According to B3LYP-D4/C-PCM with no outer waters, the aqueous [Ca(C3H2O4)(OH)(H2O)5]⁻ ion (capped trigonal prismatic, singlet, ligand bound by 1 carboxyl O; ligand, in any protonation state: malonate) has a highest harmonic frequency of 3828 cm-1.

At the B3LYP-D4/C-PCM with no outer waters level, the neutral complex [VF2(OH)(H2O)3] in water (octahedrally coordinated, triplet spin state) shows a highest harmonic frequency of 3835 cm-1.

At the B3LYP-D4/C-PCM with no outer waters level, Au(NH2OH)2⁺ (aq) (linear, singlet, ligand bound by 2 amine N, protonated at O on N ×2; ligand, in any protonation state: hydroxylamine) shows a highest harmonic frequency of 3740 cm-1.

At the B3LYP-D4/C-PCM with no outer waters level, the neutral complex [Hg(CH2N5)2(H2O)2] in water (distorted seesaw, singlet, ligand bound by 2 ring N; ligand, in any protonation state: 5-aminotetrazolate) shows a highest harmonic frequency of 3823 cm-1.

At the B3LYP-D4/C-PCM with no outer waters level, Y(H2PO4)2(H2O)6⁺ (aq) (square antiprismatic, singlet, ligand bound by 2 phosphoryl O, protonated at phosphoryl O ×4; ligand, in any protonation state: phosphate) shows a highest harmonic frequency of 3840 cm-1.

According to B3LYP-D4/C-PCM with no outer waters, Mn(HSO4)(H2O)5⁺ (aq) (octahedral, sextet, ligand bound by 1 sulfuryl O, protonated at sulfuryl O; ligand, in any protonation state: sulfate) has a highest harmonic frequency of 3829 cm-1.

At the B3LYP-D4/C-PCM with no outer waters level, the neutral complex [Pd(C2H3O2)2(H2O)2] in water (square planar, singlet, ligand bound by 2 carboxyl O; ligand, in any protonation state: acetate) shows a highest harmonic frequency of 3756 cm-1.

At the B3LYP-D4/C-PCM with no outer waters level, Y(H3SiO4)(OH)(H2O)6⁺ (aq) (square antiprismatic, singlet, ligand bound by 1 O, protonated at O ×3; ligand, in any protonation state: silicate) shows a highest harmonic frequency of 3840 cm-1.

According to B3LYP-D4/C-PCM with no outer waters, [WO2(C6H4O2)2]²⁻(aq) (distorted octahedral, singlet, ligand bound by 4 phenolic O; ligand, in any protonation state: catecholate) has a highest harmonic frequency of 3195 cm-1.

According to B3LYP-D4/C-PCM with no outer waters, aqueous [TiCl4(OH)(H2O)]²⁻ (octahedral, doublet) has a highest harmonic frequency of 3791 cm-1.